formula  symmetry  system  theory  remark  result
bare (110)-oriented tungsten surface  -  C atom (in C8H8O2Ru; bonded to O and Ru, and to 3 W of the surface; one of 2 alike) of reacted tricarbonyl(1,3-cyclohexadiene)ruthenium (split into C8H8O2Ru (on W) and CO (on W)), coverage 0.88 per nm²  RPBE ΔSCF on r²SCAN+rVV10 geometries  its lab check passed, but had no case like this; other products may be lower  C 1s binding energy (referenced to the Fermi level, calibrated to one measured line) 284.59 eV
aqueous conversion of [Mn(C6H5N3)(H2O)5]²⁺ (octahedral, sextet, ligand bound by 1 ring N, protonated at ring N) to [Mn(C6H5N3)(H2O)4]²⁺ (trigonal bipyramidal, sextet, ligand bound by 1 ring N, protonated at ring N)  -  balanced by liquid water; ligand, in any protonation state: benzotriazole  ωB97M-V/SMD//B3LYP-D4 with no outer waters  not checked against measurements  standard Gibbs free energy change at 25 °C 18.5 kJ/mol
ZrN  Fm-3m  vacancy-mediated Sn diffusion, on N's site, paired with a vacancy of N  r2SCAN meta-GGA  not checked against measurements; activation energies built on it missed their lab check  Em (3D) 3.09 eV; E_saddle,max (solute hops) − E_min (solute–vacancy pair) 2.37 eV
ZrO2 (polar orthorhombic, No. 29) doped with Mg and Mo on 3.12% and 3.12% of the cation sites respectively  -  stress-free, one quasi-random Zr30MgMoO64 cell  r²SCAN+rVV10  -  cell volume per cation 33.76 Å³; mean polar shift of the anions from ideal fluorite positions 0.280 Å
monoclinic (P21/c) ZrO2 with Ce on 9.38% of the cation sites  -  stress-free, one quasi-random Zr29Ce3O64 cell  r2SCAN meta-GGA  not checked against measurements  calculated band gap Eg (counting any defect levels) 2.42 eV
wurtzite GaN  -  B–B defect pair (B_Ga–B_Ga), in its lowest form at each charge  DD-r²SCAN  not checked against measurements  minimum eigenvalue of the elastic dipole tensor P(q = +1), electron chemical potential at the VBM (positive for a defect that expands the host) -31.1 eV; intermediate principal value of the elastic dipole tensor (positive = expansive) for charge state +1, Fermi level at the VBM -27.1 eV; highest principal component of the elastic dipole tensor, P_max (charge state +1, Fermi level at the valence band maximum, positive for expansion of the host) -14.0 eV
a-In-Ga-O (cation ratio In:Ga = 3:1)  -  O atom (bonded to 4 In at 2.12 to 2.39 Å), defect-free, quenched sample 2  LAK on r²SCAN geometries  such values missed their lab check; a learned potential made the glass  ¹⁷O NMR quadrupolar coupling parameter C_Q 2.96 MHz
N on Si's site with added H near the interface of pseudomorphic Si0.75Ge0.25 on Si(001)  -  3.7 Å into the Si from interface 1  r2SCAN meta-GGA  one site in one model; this method missed its lab check  Si–H bond length in charge state 0 1.471 Å; harmonic Si-H stretch frequency at charge 0 2265 cm-1; anharmonic silicon-hydrogen stretching wavenumber, charge 0 2170 cm-1; harmonic Si-D stretch wavenumber at charge state 0 1630 cm-1; anharmonic ν(Si-D), q = 0 1581 cm-1
reaction Si2H6* → SiH3SiH2* + H* on Si-terminated tetragonal MoSi2(112) precovered with 4.0 N(CH3)2 per nm²  -  1.24 nm² cell  harmonic transition-state theory on optB88-vdW//rev-vdW-DF2  the same calculation in rev-vdW-DF2 missed its lab check on clean surfaces' barriers; the barrier may be too high, as the path starts above the reactants' lowest state; the saddle is mainly another motion than the bond's breaking  log10 kf(200 °C) in s⁻¹ -0.9; log10 kf(300 °C) in s⁻¹ 1.1; log10 kf(400 °C) in s⁻¹ 2.5; log10 of the backward rate constant in site⁻¹ s⁻¹ at 300 °C and unit coverages -1.0; log10 γ (reaction probability per gas-phase collision with the surface, no blocking by the layer, 300 °C) -10.5
gaseous Ru(MeCp)(dmpd)  -  dmpd: 2,4-dimethylpentadienyl  PBE0-D3(BJ)  -  dipole moment of the molecule, μ 1.22 D; HOMO level -5.68 eV; calculated E_gap (HOMO-LUMO) 5.47 eV; zero-point vibrational correction 718.9 kJ/mol; S° at T = 298 K 494 J/(mol K); harmonic frequency of the strongest IR band 3131 cm-1
first transition state in the aqueous cleavage of the Si-N bond of Si(NH2)2F-NHSiH3 (a cluster model of silicon nitride) by F⁻  -  1 further explicit water, etchant at 1 mol/L, associative path; at this point: Si-F forms  ωB97M-V/SMD//B3LYP-D4  -  bond order (Wiberg) of the Si–N linkage to the departing fragment 0.76; q_IAO(central Si) 1.84 e; IAO charge q(N) of the leaving atom -1.21 e; Wiberg bond index (WBI) for the incipient Si–F bond 0.09
elementary step cyclo-CH(SiH)CHCHCHCH* → (Cp)* + SiH* on the Si termination of IrSi(011) (cell axes b < a < c)  -  -  harmonic transition-state theory on r²SCAN+rVV10//rev-vdW-DF2  the same calculation in rev-vdW-DF2 missed its lab check on barriers; the saddle has no imaginary mode on a rigid slab  log10 kf(200 °C) in s⁻¹ 8.5; log10 kf(300 °C) in s⁻¹ 9.3; log10 kf(400 °C) in s⁻¹ 9.8; log10 of the backward rate constant in site⁻¹ s⁻¹ at 300 °C and unit coverages 11.8
tetragonal P42/nmc phase of HfO2 with Al (3.12% of cation sites) and Gd (3.12% of cation sites), charge-balanced by vacancies on 1.56% of the O sublattice  -  stress-free, one quasi-random Hf30AlGdO63 cell  DFT-LDA  the same calculation in r2SCAN+rVV10 missed its lab check; the tetragonal cell is distorted, and is tetragonal only on average; linear only in small fields  direction-averaged clamped-strain static permittivity 35.6; smallest principal component of the clamped static dielectric tensor 20.2; second-largest principal static permittivity at constant strain 36.9; highest principal static relative permittivity at constant strain 49.8
clean C54-TiSi2(001)  -  C atom (bonded to 2 O and C, and to Si of the surface) of intact adsorbed EtCOOH, coverage 0.64 per nm²  RPBE ΔSCF on r²SCAN+rVV10 geometries  its lab check passed, but had no case like this; the thin slab distorts; the surface is metastable, as it has a lower form; a bond of the surface opens  C 1s binding energy (referenced to the Fermi level, calibrated to one measured line) 287.13 eV
NiAl  Pm-3m  in tension along [111], other stresses relaxed  DFT (PBEsol)  past the first instability in r2SCAN  σ_true at 15% tensile strain 22.0 GPa; σ_true at 17.5% tensile strain 22.7 GPa; σ_true at 20% tensile strain 23.2 GPa; σ_true at 22.5% tensile strain 23.4 GPa; σ_true at 25% tensile strain 23.4 GPa; σ_true at 27.5% tensile strain 23.3 GPa
amorphous HfO2 with 6.7 OH per nm²  -  reaction aniline → aniline* (which only swaps a proton with the surface), 1.19 nm² cell  r²SCAN+rVV10  one patch of a glass that a learned potential made; the saddle may be that of another motion  H–O separation at the saddle point for the bond that forms 0.97 Å; N–Hf separation at the saddle point for the bond that forms 2.24 Å; N–H separation at the saddle point for the bond that breaks 2.53 Å; lower limit on the imaginary-mode wavenumber at the TS 397 cm-1
Mo adsorbed on free-standing single-layer h-BN  -  -  r²SCAN+rVV10 + spin-orbit coupling  the electrons may not be bound; such values missed their lab check  (0/1−) thermodynamic transition level above the valence band edge 5.23 eV; vacuum-referenced (0/-1) charge transition level -0.81 eV
Zn on In's site in free-standing monolayer InSe  -  -  dielectric-dependent range-separated hybrid r²SCAN  -  highest thermodynamically stable charge state 1 e; most negative stable charge state -1 e
RuSi  Pm-3m  randomly located ruthenium vacancy defects (V_Ru), 11.8 per 100 lattice sites, or 24% of the Ru sites  DFT (PBEsol)  -  r.m.s. atomic displacement √⟨u²⟩ relative to the lattice sites 0.12 Å; largest principal strain against the perfect crystal at equal volume (in any cell, uncertain by up to 2 points) 0.4 %
coherently strained Ti film on a WSe2 monolayer  -  2 monolayers  r²SCAN+rVV10  -  Φ 3.75 eV; shortest interfacial bond length to substrate Se 2.58 Å; mean Bader charge per first-layer atom 0.43 e; top-layer spin magnetic moment per atom (Hirshfeld, absolute value) 1.33 Bohr magnetons; first moment of the top layer's d-projected DOS relative to EF 1.27 eV
OSG (SiCOH) with two methyl groups per three Si atoms (modeled as Si27C18O45H54)  -  reaction Si-O + H2 → Si-H + H-O of one molecule with one Si-O bond, lowest found in a search over such bonds  r²SCAN+rVV10  this method missed its lab check on reaction energies; the glass is a bond-switching model  energy change on reaction, starting from the free gas and the gas-free glass (negative when favoured) 0.84 eV
wurtzite-type CoO(0001) surface with a bridging OH coverage of 5.7 nm⁻² (model of the native oxide of Co)  -  reaction [C4H9S]* + MoCl5 → Cl* + [C4H9S]MoCl4 at a full inhibitor layer of butanethiol (bound by BuSH + OH* → C4H9S* + H2O; 5.7 per nm²), 1.40 nm² cell, gas at 10 Pa  transition-state theory on rev-vdW-DF2//r²SCAN+rVV10  not checked against measurements; a higher saddle may lie on the way; from a constrained structure, not a true saddle; in the adsorbed product the ligand only bridges to the surface; its electronic state is in doubt; other bonds change too; this method nearly closes the oxide's gap; with estimated vibrations  log10 of the rate constant of the reverse reaction in s⁻¹ at 400 °C 10.1
adsorbed cyclo-CCCH2CH2CHCHCHCH2 on the (211) surface of rhodium  -  -  rev-vdW-DF2  -  shortest C-Rh distance (adsorbate C, surface Rh) 2.02 Å; longest C–C bond in the adsorbed species 1.56 Å
amorphous Al2O3 surface at a coverage of 7.2 OH per nm²  -  surface Al atom (bonded to 4 O, and to F of the adsorbate; 1.1 Å below the adsorbate-free surface's top heavy atom) beside reacted HF (split into F (on Al) and H (on O)), coverage 0.90 per nm²  r²SCAN ΔSCF on r²SCAN+rVV10 geometries  its lab check passed, but had no case like this; one small patch, and a learned potential made the glass; the surface is metastable, as it has a lower form; its calibration, in a metal, may not carry over; other products may be lower  BE(Al 2p3/2) relative to E_vac of the surface prior to adsorption (single-line experimental calibration) 79.99 eV
free pair of neutral hydrogen and mercury atoms  -  lowest electronic state found, spin-unrestricted  scalar-relativistic r²SCAN  -  expectation value of the total spin-squared operator S² at r = 1.3 Å 0.76; expectation value of the total spin-squared operator S² at r = 1.4 Å 0.76; expectation value of the total spin-squared operator S² at r = 1.5 Å 0.76; expectation value of the total spin-squared operator S² at r = 1.6 Å 0.76
Ta5GeB2  I4/mcm  r2SCAN structure  r²SCAN + Boltzmann transport with a constant mean free path  this method missed its lab check  ordinary Hall coefficient R0 at 295 K in a weak field parallel to a (negative for electron-like carriers) 4.53 ×10⁻¹⁰ m³/C; low-field ordinary Hall coefficient RH at 295 K for B ∥ c 4.51 ×10⁻¹⁰ m³/C; ordinary Hall coefficient R0 in the weak-field limit at 295 K, averaged over directions (negative for electron-like carriers) 4.52 ×10⁻¹⁰ m³/C
tetragonal (P42/nmc) Hf0.5Zr0.5O2 with Ti on 3.12% of the cation sites  -  stress-free, one quasi-random Zr16Hf15TiO64 cell  r2SCAN meta-GGA  the same calculation in r2SCAN+rVV10 missed its lab check; functionals disagree widely  direction-averaged clamped-strain static permittivity 73.5; smallest principal component of the clamped static dielectric tensor 18.0; second-largest principal static permittivity at constant strain 98.5; highest principal static relative permittivity at constant strain 103.9
adsorbed Mo(CO)2 on Mo(110) with preadsorbed O at 11.4 atoms/nm²  -  1.75 nm² cell  rev-vdW-DF2  the layer has a lower arrangement that the search missed  Bader net charge Q_ads 0.05 e; Δφ on adsorption -0.29 eV; top harmonic vibrational frequency of the adsorbed species 1965 cm-1
Ni_Mo defect in a free-standing 2H-MoTe2 monolayer  -  -  HSE06 hybrid DFT  may be a broken-symmetry spin state; such sites, shapes and spins missed their lab check  M_tot (spin only, q = -1) 1 Bohr magnetons; M_tot (spin only, q = -2) 0.0 Bohr magnetons
trifluoroacetylacetone (enol) adsorbed on Si(100)-(2×1), with one H on each dimer atom  -  coverage 0.85 per nm², reacted: C5H6O2F3 (with H from the surface, on Si), 1 O-H bond opened and 1 O-H bond formed  r²SCAN+rVV10  not checked against measurements; other products may be lower  reactive adsorption energy relative to the gas-phase molecule (negative = exothermic) -1.40 eV
gaseous [InF3]2  -  name: indium trifluoride dimer  r²SCAN-D4//ωB97X-D3(BJ)  not checked against measurements  IE_v 12.43 eV; adiabatic ionization potential with rearrangement of the cation 11.60 eV; EA_v 2.08 eV; EA (adiabatic, to the rearranged anion) 3.17 eV; VDE of the anion after isomerisation 4.82 eV
clean TiN(100)  -  N atom (bonded to H and 2 C) of intact adsorbed imidazole, coverage 0.86 per nm²  PBEsol ΔSCF on r²SCAN+rVV10 geometries  its lab check passed, but had no case like this; the hole is probably overscreened in this small cell; a charge-transfer final state, so the main line may lie higher  N 1s binding energy (referenced to the Fermi level, calibrated to one measured line) 401.89 eV; ΔEB(N 1s) relative to the substrate line 4.45 eV